Computed values

CCSD(T)//ωB97X-D3(BJ) predicts that the gas-phase reaction e + BeF → Be⁺ + F + 2e (remark: not checked against measurements) has a minimum energy thermochemically required for the reaction at 0 K of 15.08 eV.
ωB97M-V//r²SCAN+rVV10 gives Mo(CO)6 adsorbed on a full inhibitor layer of benzotriazole (bound by benzotriazole + NH2* → C6H4N3* + NH3; 3.4 per nm²) on amorphous Si3N4 surface with 4.3 NH2 nm⁻² and 4.3 NH nm⁻² (1.16 nm² cell) (remark: not checked against measurements; one patch of a glass that a learned potential made; the slab has a lower form) an adsorption energy for molecular (undissociated) adsorption, negative if favourable of -0.70 eV.
B2GP-PLYP-D3(BJ)//ωB97X-D3(BJ) gives the electron-induced dipolar dissociation of gaseous CrCl2 into Cl⁻ and CrCl⁺ (remark: not checked against measurements) a minimum energy thermochemically required for the reaction at 0 K of 8.49 eV.
r2SCAN predicts that the point defect Re_Si in 4H-SiC (on the 2b site with 4 C neighbours at a mean 1.89 Å) has a r_min(Re–C), charge state q = 0 of 1.99 Å, a Re displacement from the ideal lattice site, charge state 0 of 0.06 Å, a r_min(Re–C), charge state q = -1 of 2.02 Å and a Re displacement from the ideal lattice site, charge state -1 of 0.08 Å.
RPBE//r²SCAN+rVV10 gives the reaction N-H* + SiCl4 → N-SiCl3* + HCl (first ligand exchange) on α-cristobalite SiO2(101) with 4.9 NH2 per nm² (1.63 nm² cell) (remark: r2SCAN+rVV10 missed its lab check on barriers; the surface is metastable, as it has a lower form) a ΔE‡ relative to the adsorbed reactants of 0.27 eV, a transition-state energy relative to the separated reactants of 0.94 eV, a ΔE‡_rev (adsorbed products → TS) of 0.26 eV and an overall energy barrier including desorption (largest rise from any state to a subsequent one) of 0.94 eV.
r²SCAN+rVV10 predicts that Sb on Ga's site in free-standing monolayer GaS (remark: not checked against measurements) has a charge-neutral formation energy, solid Sb and solid Ga references of 2.96 eV.
harmonic transition-state theory on RPBE//rev-vdW-DF2 predicts that the reaction of surface-bound NH3 with one chlorine adatom that leaves NH2 and HCl adsorbed on the Mo/N-terminated (001) face of beta-phase Mo2N (remark: the program warned about an electronic state) has a log10(k_f/s⁻¹) at 200 °C, per site at unit coverages of -5.6, a log10(k_f/s⁻¹) at 300 °C, per site at unit coverages of -2.6 and a log10(k_f/s⁻¹) at 400 °C, per site at unit coverages of -0.4.
RPBE//rev-vdW-DF2 gives an adlayer of atomic I on N-terminated ε-TaN(10-11) (1.12 nm² cell) (remark: not checked against measurements) an average formation energy per adsorbate at a coverage of 6.3 nm⁻², relative to gas-phase I2 of -1.40 eV.
rev-vdW-DF2 predicts that adsorbed NH3 on Al-terminated Al3Ti(110) (remark: this method missed its lab check) has a chemisorption or physisorption energy (negative if bound) of -0.83 eV.
PBEsol ΔSCF on r²SCAN geometries predicts that the point defect Vac_Ga in monoclinic InGaZnO4 [P2/m] (Ga and Zn ordered in rows, charge -3, atom: O with 1 Ga at 1.80 Å and 2 Zn at 1.89 to 1.99 Å, 2.2 Å from the defect) (remark: such values missed their lab check) has an O 1s core-level shift relative to the same site in the perfect crystal of -1.98 eV and an O 1s core-level shift with respect to the site-averaged pristine bulk value of -1.72 eV.
PBE0-D3(BJ)//ωB97X-D3(BJ) predicts that the initial adduct of WCl5 with Si(OCH3)(OSiH3)3 in their gas-phase reaction to form W(OSi(OSiH3)3)Cl4 and CH3Cl (doublet; second reactant: a molecular model of a methoxy group; surface modeled: silica) (remark: not checked against measurements; strong spin-orbit coupling is left out) has a H − H(separated reactants) at 298 K of -72.8 kJ mol⁻¹.
rev-vdW-DF2 gives CH3CH* dissociation into CH3* and CH* on Ru(0001) (remark: not checked against measurements) a reaction energy at infinite separation of the adsorbed species of -0.50 eV.
HSE06 on r²SCAN geometries predicts that P63mc 4H-SiC with 6.25% Sn occupancy of the Si sublattice (3.0×10²¹ cm⁻³) (periodic array of neutral dopants, site beside 4 C (hexagonal), at the undoped r2SCAN lattice, site symmetry 3m, no spin-orbit coupling) (remark: not checked against measurements; another form is close in energy, and other methods may prefer it; other states lie between the host-like edges) has a calculated E_LUMO − E_HOMO of the doped cell over the sampled k-points of 2.901 eV.
r2SCAN gives a N_O-Si_Hf pair in baddeleyite-type HfO2 (charge +3, on the O site with 3 Hf at 2.04 to 2.14 Å) (remark: such values missed their lab check, which had only other elements; the frozen core may make Hf's shifts 10 to 20% too large) an initial-state Hf 4f core-level binding energy shift relative to the pristine crystal for an atom 2.8 Å from the defect center of 0.79 eV and an initial-state Hf 4f core-level binding energy shift relative to the pristine crystal for an atom 3.5 Å from the defect center of 0.72 eV.
HSE06 (relaxed in HSE06) gives interstitial hydrogen in amorphous gallium zinc oxide (Ga:Zn = 1:5) (150-atom sample no. 2) (remark: a learned potential made the glass; not checked against measurements; the RPA puts such levels lower in energy) an E_CBM − ε(+1/-1) for the lowest-energy site at each q (hydride only at q = -1) of -0.34 eV and an E_C − ε(+1/-1) with each charge state at its lowest-energy site of -0.34 eV.
DLPNO-CCSD(T)/CBS//B3LYP-D4 plus ωB97M-V/SMD solvation gives the breaking of the Si-N bond by OH⁻(aq) in SiN_x modeled as the cluster Si(NH2)(OH)2-NH2 (3 further explicit waters, etchant at 1 mol/L, associative path) (remark: this method missed its lab check; in ωB97M-V/SMD it lies below a neighboring minimum, so is no barrier from that side) a TS5 Gibbs free energy w.r.t. reactants at infinite separation (H transfer, 25 °C) of 14.6 kJ mol⁻¹ and a free-energy change at 25 °C on going from the separated reactants to the sixth transition state (cleavage of the Si-N bond) of 10.8 kJ mol⁻¹.
r2SCAN predicts that interstitial O at the asymmetric 31° grain boundary (-5 -3 4)/(-3 2 1) in θ-CuAl2 (site ranked 46 of 88 from the most stable by a learned potential, 0.91 solute atoms per nm²) (remark: not checked against measurements) has an E(segregated) − E(most stable site in bulk CuAl2) of 1.04 eV.
r²SCAN+rVV10 predicts that the reaction Si-CH3 + H2S → Si-SH + CH4 of one molecule with one Si-CH3 bond in methyl-terminated OSG (SiCOH) with Me/Si ≈ 0.67 (Si27C18O45H54 cell) (at one 1.84 Å bond picked for a low transition state, with the attacked Si bonded to 3 O and 1 C, and the leaving C to 3 H and 1 Si at angles of 109°, 112° and 112° to the bond) (remark: the glass is a bond-switching model) has a zero-point energy correction to the pre-reaction complex energy (relative to the free gas and the empty glass) of 0.06 eV, a ΔZPE‡ relative to the separated gas molecule and glass host of 0.02 eV and a ZPE correction to the reaction energy (relative to the free gas and the empty glass, by-product removed to the gas phase) of 0.07 eV.
RPBE predicts that in-plane diffusion of the Al self-interstitial at the Σ5 (310)[001] symmetric tilt GB of CsCl-type IrAl (remark: not checked against measurements) has a point-defect segregation energy from bulk IrAl (negative if exothermic) of -7.16 eV.
HSE06//r²SCAN+rVV10 predicts that the removal of one surface atom as SiCl(g) on initially bare Si0.5Ge0.5(100), with buckled dimers (p(2×2)), after adsorbing 0.8 HCl per nm² (1.23 nm² cell) (remark: not checked against measurements; an upper bound; one random arrangement of the alloy) has an energy of removal at the most favourable site found, using surface ligands where any are needed of 5.46 eV.
optB88-vdW//r²SCAN+rVV10 gives the reaction Mo(NMe2)4 → C8H23MoN4* + H* (by C-H scission; Mo(NMe2)4 = tetrakis(dimethylamido)molybdenum) at a full inhibitor layer of aniline (bound by aniline → C6H6N* + ½ H2; 2.6 per nm²), less one molecule per cell, on bare Mo(110) (1.54 nm² cell) (remark: not checked against measurements; its electronic state is in doubt) an energy barrier with respect to the adsorbed state of 0.68 eV.
rev-vdW-DF2 gives gaseous W(C9H14Si)(CO)3 (C9H14Si has SMILES C[Si](C)(C)c1ccccc1) (from the crystal with space group P-1, 2 formula units per primitive cell, hypothetical packing copied from the Mo analogue) a dipole moment magnitude of 6.44 D and a mean W–C bond distance of 2.227 Å.
HSE06 + Boltzmann transport with a constant mean free path predicts that YZnGe [P63/mmc] (r2SCAN structure) (remark: the same calculation in r2SCAN missed its lab check; the mean Hall coefficient's sign depends on the scattering that is assumed) has a low-field Hall coefficient R_0 for H ∥ a at T = 295 K of -7.21 ×10⁻¹⁰ m³/C, an ordinary Hall coefficient R_0 in the low-field limit (T = 295 K, H ∥ c, negative for electrons) of -4.05 ×10⁻¹⁰ m³/C and a direction-averaged ordinary low-field Hall coefficient R_H at 295 K (negative for electrons) of -6.16 ×10⁻¹⁰ m³/C.
LAK gives tetragonal Hf3Sb [I-4] (r2SCAN structure) a G/A (ballistic) across (001) of 0.214 ×10¹⁵ S/m², a G/A (ballistic) across (100) of 0.132 ×10¹⁵ S/m², a G/A (ballistic) across (110) of 0.135 ×10¹⁵ S/m², a G/A (ballistic) across (101) of 0.204 ×10¹⁵ S/m² and a G/A (ballistic) across (111) of 0.197 ×10¹⁵ S/m².
PBE0-D3(BJ)/SMD//B3LYP-D4 gives the aqueous cleavage of the B-N bond of B(OH)2-NHB(NH2)2 (a cluster model of boron nitride) by HF2⁻ (3 further explicit waters, etchant at 1 mol/L, associative path) (remark: this method missed its lab check; the change with temperature is unreliable) a decadic logarithm of the Eyring–Polanyi rate per bond in s⁻¹ at 80 °C with etchant at 1 mol dm⁻³ of 1.9.
transition-state theory with Eckart tunneling on PBE0-D3(BJ)//ωB97X-D3(BJ) gives the gas-phase oxidative addition Rh(C2H4)Cp + CH3OH → RhH(C2H4)(CH3O)Cp (remark: the same calculation in ωB97M-V missed its lab check on rates; may be far slower at low pressure) a log10 rate constant (cm3 molecule-1 s-1, 100 °C, high-P limit) of -17.6, a log10 rate constant (cm3 molecule-1 s-1, 200 °C, high-P limit) of -17.0, a log10 rate constant (cm3 molecule-1 s-1, 300 °C, high-P limit) of -16.6 and a log10 rate constant (cm3 molecule-1 s-1, 400 °C, high-P limit) of -16.3.
TASK gives a near-interface hydrogen interstitial in a-HfO2/ML-WS2 (0.4 Å into the monolayer WS2 from interface 2, bonded to 1 O at charge +1, bonded to 1 Hf at charge -1) (remark: one site in one model; shallow levels aren't counted) a q (stable for all E_F in the 1L-WS2 gap) of 1 e.
r2SCAN gives the point defect F_O in beta-Ga2O3 [C2/m] (threefold (two octahedral Ga neighbors) O site, charge +1) a F self-force constant along the softest principal axis of 3.9 eV/Å², a middle eigenvalue of the on-site force-constant matrix of F of 4.4 eV/Å² and a maximum principal value of the onsite force-constant tensor Φ_ii of the fluorine atom of 11.8 eV/Å².
ωB97M-V//ωB97X-D3(BJ) gives gaseous SiHBr3 (name: tribromosilane) an energy change of the cation on relaxation from the neutral geometry of -0.51 eV.
transition-state theory with Eckart tunneling on PBE0-D3(BJ)//ωB97X-D3(BJ) gives the abstraction reaction RhCl(PF3)2 + H → Rh(PF3)2 + HCl in the gas phase (remark: not checked against measurements; in ωB97M-V at 300 °C it's limited by collisions, so only an upper bound; part of the path wasn't followed, so the barrier may be higher; overstated, as the saddle lies below the reactants) a log10 rate constant (cm3 molecule-1 s-1, 100 °C, high-P limit) of -8.7, a log10 rate constant (cm3 molecule-1 s-1, 200 °C, high-P limit) of -8.6, a log10 rate constant (cm3 molecule-1 s-1, 300 °C, high-P limit) of -8.6 and a log10 rate constant (cm3 molecule-1 s-1, 400 °C, high-P limit) of -8.5.
ωB97M-V/SMD//B3LYP-D4 gives the aqueous In-N bond-breaking reaction between HCl and the [In(OH)3-NH2]⁻ cluster model of InN in caustic solution (3 further explicit waters, etchant at 1 mol/L, its parts already together, a path on which the metal first binds the new group) (remark: this method missed its lab check; the metal has fewer neighbors than in many solids, so may react far more easily than its film; the metal may hold too few waters; ωB97M-V's barriers on metals are below measured ones) a ΔG‡ component at 25 °C from the electronic energy in vacuum of 29.6 kJ mol⁻¹, a ΔΔG‡_solv (continuum model, 25 °C) of 11.9 kJ mol⁻¹, a ΔZPE term of the free-energy barrier ΔG‡ at 25 °C of -3.7 kJ mol⁻¹, a thermal enthalpy contribution to the Gibbs free energy of activation at 25 °C of -0.6 kJ mol⁻¹ and a −TΔS contribution to ΔG‡ at 25 °C of 0.6 kJ mol⁻¹.
CCSD(T)//ωB97X-D3(BJ) predicts that the gas-phase dissociative ionization e⁻ + PH(iPr) → PH⁺ + iPr + 2 e⁻ (remark: not checked against measurements) has a minimum energy thermochemically required for the reaction at 0 K of 12.77 eV.